DFT results

| Crystal | Symmetry | System | Method | Remark | Result |
|---|---|---|---|---|---|
| HfCu<sub>2</sub>S<sub>3</sub> | P2<sub>1</sub>/m | (010) surface plane, 9.1 Å film | optB88-vdW | - | ionization energy 5.30 eV |
| Al6PAsSb4 | P1 | - | DD-r2SCANH | - | calculated max. energy gap near E<sub>F</sub> 1.624 eV; calculated E<sub>gap</sub> (HOMO-LUMO) 1.624 eV |
| Zn<sub>2</sub>Au<sub>2</sub>YMg | P-3m1 | (11-20) surface plane, 4.4 Å film | GGA-PBEsol | - | E<sub>vac</sub> − E<sub>F</sub> 4.18 eV |
| In<sub>4</sub>PdY<sub>5</sub> | P4/mmm | (101) surface plane, 13.8 Å film | HSE | - | E<sub>vac</sub> − E<sub>F</sub> 3.61 eV |
| Pd<sub>4</sub>Se<sub>2</sub>Te<sub>5</sub>S | P1 | - | r2SCAN+rVV10 | doubtful: it includes the strain energy of another functional's geometry | enthalpy of formation -0.27 eV per atom |
| PtTeSe<sub>4</sub> | P-1 | atomically thin sheet, 1 layer | r2SCAN+D3(BJ) | - | enthalpy of formation -0.07 eV per atom |
| Sc<sub>6</sub>GeSe<sub>2</sub>S<sub>3</sub> | C2/m | (010) surface plane, 5.6 Å film | r²SCAN | - | γ<sub>surf</sub> 0.97 J m-2 |
| Al<sub>2</sub>Rh<sub>2</sub>Ca | P4/mbm | (100) surface plane, 7.4 Å film | r²SCAN | - | mean density of states in a window of roughly ±0.2 eV centred on E<sub>F</sub> 0.429 states/eV per atom |
| SnMnTl<sub>2</sub>Cl<sub>6</sub> | R-3 | (11-20) surface plane, 3.7 Å film | GGA-PBEsol | not the ground state; doubtful: the result may have an error that comes from the set-up or the analysis | max. atomic spin moment m<sub>s</sub> 4.241 μ_B |
| CrAuTe<sub>2</sub> | R-3m | (11-20) surface plane, 3.9 Å film | HSE12s | - | calculated E<sub>g</sub> 0.00 eV |
| Na<sub>4</sub>H<sub>4</sub>Cl<sub>5</sub>F<sub>3</sub> | Cm | - | PET-MAD-S 1.6+D3(BJ) (machine-learned potential) | - | volume per atom 16.9 A^3/atom |
| Sc6MnGa5 | Immm | (001) surface, 20.8 Å film | r²SCAN | - | mean density of states in a window of roughly ±0.2 eV centred on E<sub>F</sub> 0.372 states/eV per atom |
| Zn<sub>4</sub>Au<sub>3</sub>Rh<sub>2</sub> | P-3m1 | (11-20) surface plane, 8.6 Å film | GGA-PBEsol | - | mean density of states in a window of roughly ±0.2 eV centred on E<sub>F</sub> 0.351 states/eV per atom |
| Zn<sub>2</sub>Cd<sub>5</sub>S<sub>4</sub>Se<sub>3</sub> | R3m | neutral selenium vacancy (VSe) (site 1 of 3), 42-atom cell | GGA-PBEsol | - | calculated max. energy gap near E<sub>F</sub> 0.517 eV; calculated E<sub>gap</sub> (HOMO-LUMO) 0.517 eV |
| RhSn2 | Fm-3m | Bi substituting for Sn, 1 in 16 | SevenNet-0 (machine-learned potential) | - | ΔE<sub>sub</sub> 0.47 eV |
| TiInTlF<sub>6</sub> | Cm | (010) surface plane, 6.0 Å film | r2SCAN+rVV10+SOC | doubtful: it includes the strain energy of another functional's geometry | γ<sub>surf</sub> 0.22 J m-2 |